First-principles data

Q: What does r2SCAN give for PdPtCu6 in Fm-3m, #225?
A: The enthalpy of formation is -0.14 eV atom⁻¹.

Q: What does PBE give for tungsten triselenide (WSe3) in P4/ncc, #130?
A: The enthalpy of formation is -0.04 eV atom⁻¹.

Task: estimate the PBE result for La2GeSiO7 in Cm.
Answer: enthalpy of formation -2.84 eV atom⁻¹

Task: estimate the PBE result for TaNbO5 in I4mm, #107.
Answer: enthalpy of formation -2.65 eV atom⁻¹

Q: What does rev-vdW-DF2 give for PbGeO2 in Cmc21?
A: The enthalpy of formation is -1.23 eV atom⁻¹.

Q: What does PBEsol give for CaCu2SnSe4 in I-4?
A: The enthalpy of formation is -0.59 eV atom⁻¹.

Q: What does PET-OMat-S (machine-learned potential) give for silver indium diselenide (AgInSe2) in P3m1, #156?
A: The enthalpy of formation is -0.36 eV atom⁻¹.
Experimentally, AgInSe2 (I-42d) has a formation enthalpy of -241.8 kJ/mol, or -0.6265 eV/atom.

Task: estimate the SevenNet-l3i5+D3(BJ) (machine-learned potential) result for LaScAl2O6 in R32, #155.
Answer: enthalpy of formation -3.30 eV atom⁻¹

Task: estimate the PET-MAD-S 1.6+D3(BJ) (machine-learned potential) result for YIn2GaN4 in Cm, #8.
Answer: enthalpy of formation -0.62 eV atom⁻¹

Task: estimate the SevenNet-0+D3(BJ) (machine-learned potential) result for Sr2ZrPbO6 in Pmm2, #25.
Answer: enthalpy of formation -2.53 eV atom⁻¹

Q: What does PBE give for RuCoSi4 in R-3m, #166?
A: The enthalpy of formation is -0.36 eV atom⁻¹.

Task: estimate the SevenNet-l3i5 (machine-learned potential) result for In2Si2O7 in C2/m.
Answer: enthalpy of formation -2.25 eV atom⁻¹

Task: estimate the PBE+D3(BJ) result for InTaS2Se2 in Pm, #6.
Answer: enthalpy of formation -0.66 eV atom⁻¹

Q: What does optB88-vdW give for GeSn2N4 in Pm?
A: The enthalpy of formation is 0.11 eV atom⁻¹.

Q: What does MACE-MPA-0 (machine-learned potential) give for PtPdNi2Ge4 in Pm?
A: The enthalpy of formation is -0.38 eV atom⁻¹.

Q: What does PBE give for Sr3Ni4Ga4 in I-43m, #217?
A: The enthalpy of formation is -0.41 eV atom⁻¹.

Task: estimate the r2SCAN result for HgZnSeTe in P3m1, #156.
Answer: enthalpy of formation -0.39 eV atom⁻¹

Q: What does SevenNet-0 (machine-learned potential) give for PbZr3C2Ge2 in Cmm2, #35 (remark: doubtful: it relaxed to a cell whose proportions differ from the given one's by over 8%)?
A: The enthalpy of formation is 0.10 eV atom⁻¹.

Q: What does WC give for Co6Pd in P-3m1, #164 (remark: doubtful: it includes the strain energy of another functional's geometry)?
A: The enthalpy of formation is 0.06 eV atom⁻¹.

Task: estimate the PET-MAD-S 1.6 (machine-learned potential) result for In3Al2P5 in R3m, #160.
Answer: enthalpy of formation -0.49 eV atom⁻¹

Q: What does r2SCAN give for CdPbSeTe in Pmm2?
A: The enthalpy of formation is -0.47 eV atom⁻¹.

Task: estimate the rSCAN result for Sn4PbGeS6 in C2/m, #12 (remark: doubtful: it includes the strain energy of another functional's geometry).
Answer: enthalpy of formation -0.40 eV atom⁻¹

Q: What does vdW-DF-C09 give for Sr2TiSnO6 in Fm-3m, #225?
A: The enthalpy of formation is -2.98 eV atom⁻¹.

Q: What does PBEsol give for ScSbSeTe2 in Imm2?
A: The enthalpy of formation is -0.52 eV atom⁻¹.

Q: What does PBEsol give for ZnCuO2 in P4/mmm?
A: The enthalpy of formation is -0.92 eV atom⁻¹.

Task: estimate the PBE result for SiWO4 in Cmmm, #65.
Answer: enthalpy of formation -2.13 eV atom⁻¹

Task: estimate the r2SCAN result for titanium orthosilicate (TiSiO4) in P2, #3 (remark: doubtful: it includes the strain energy of another functional's geometry).
Answer: enthalpy of formation -3.13 eV atom⁻¹

Q: What does SevenNet-0 (machine-learned potential) give for BaSnZrNbO6 in P4mm, #99?
A: The enthalpy of formation is -2.56 eV atom⁻¹.

Q: What does PBEsol give for Ca2Ag2CTe in P-6m2, #187?
A: The enthalpy of formation is 0.08 eV atom⁻¹.

Q: What does LDA give for HfZrO4 in Pban (remark: doubtful: it includes the strain energy of another functional's geometry)?
A: The enthalpy of formation is -3.87 eV atom⁻¹.

Q: What does RPBE give for CsRbSnClI5 in Imm2, #44 (remark: doubtful: it includes the strain energy of another functional's geometry)?
A: The enthalpy of formation is -0.99 eV atom⁻¹.

Q: What does PBE give for double perovskite ScPb2SbO6?
A: The enthalpy of formation is -1.81 eV atom⁻¹.